Calculated properties

reaction Cu(CH3CH(CH2)CH3)* + H* → Cu* + CH3CH(CH3)CH3* on Al-terminated θ-CuAl2(001)
functional: rev-vdW-DF2
remark: this method puts whole depositions too far uphill; the surface itself rearranges
reaction energy for separately adsorbed reactants and products: -0.40 eV

loss of one H atom from adsorbed CH2CC to the Mo(321) surface, leaving CHCC* and H*
functional: RPBE//rev-vdW-DF2
remark: not checked against measurements
reaction energy for separately adsorbed reactants and products: -0.51 eV

side-chain bond scission in cyclo[C(C(C)(CH3))CCHC(CH3)(O)CHCH]* to form cyclo[C(C(C)(CH2))CCHC(CH3)(O)CHCH]* and H* on Ru(10-11)
functional: r2SCAN+rVV10//rev-vdW-DF2
remark: not checked against measurements
reaction energy for separately adsorbed reactants and products: -0.28 eV

the reaction RhCl3* + B* → RhCl2* + BCl* on Rh(111)
functional: rev-vdW-DF2
remark: this method puts whole depositions too far uphill
reaction energy for separately adsorbed reactants and products: -0.56 eV

MoOCl2* → MoCl2* + O* on the Mo/N-terminated β-Mo2N(001) surface
functional: RPBE//rev-vdW-DF2
remark: this method puts whole depositions too far uphill
reaction energy for separately adsorbed reactants and products: 0.50 eV

amorphous SiO2 with 4.1 OH/nm², reaction O-H* + RuO4 → O-RuO3(OH)* at a full inhibitor layer of octylphosphonic acid (bound by OctPO3H2 + OH* → PC8H18O3* + H2O; 4.1 per nm²), less one molecule per cell,, 1.45 nm² of surface per supercell
functional: r2SCAN+rVV10
remark: not checked against measurements; one patch of a glass that a learned potential made; the reference layer relaxed to a lower form; the slab has a lower form
adsorbed-product state energy with respect to the isolated reactants: 0.57 eV

the reaction SiCl2F* → SiClF* + Cl* on Si-terminated C54-TiSi2(111)
functional: optB88-vdW//rev-vdW-DF2
remark: not checked against measurements
reaction energy for separately adsorbed reactants and products: 0.20 eV

Si(111), with one H on each top Si atom, etch step (*Si)GeH2(OH) → *SiH + GeH(OH)(g) (GeH(OH) leaving), 1.15 nm² cell
functional: HSE06-D3(BJ)//r2SCAN+rVV10 with a CCSD(T) cluster correction
remark: not checked against measurements
reaction energy (to the adsorbed products, before desorption): 1.11 eV

loss of one H atom from adsorbed CH3OH to the Ni(111) surface, leaving CH2OH* and H*
functional: optB88-vdW//rev-vdW-DF2
remark: not checked against measurements
reaction energy for separately adsorbed reactants and products: 0.19 eV

cyclo[C(C)CHCHCHCH]* + O* → cyclo[C(C)CCHCHCH]* + OH* on Ir(111)
functional: rev-vdW-DF2
remark: not checked against measurements
reaction energy for separately adsorbed reactants and products: 0.60 eV

the reaction Mo(cyclo[CCHCHCHCHCH])* → Mo* + cyclo[CCHCHCHCHCH]* on Si-terminated Mo3Si(110)
functional: RPBE//rev-vdW-DF2
remark: this method puts whole depositions too far uphill
reaction energy for separately adsorbed reactants and products: 1.49 eV

β-Si3N4(0001) with 6.0 OH and 6.0 NH per nm², reaction O-H* + Hf(OtBu)4 → O-Hf(OtBu)3* + tBuOH (Hf(OtBu)4 = tetrakis(tert-butoxo)hafnium), 1.50 nm² cell
functional: r2SCAN+rVV10
remark: not checked against measurements; the slab has a lower form
adsorbed-product state energy with respect to the isolated reactants: -1.64 eV
reaction energy between isolated reactants and isolated products: -0.93 eV
reaction energy for desorption of the gaseous product: 0.71 eV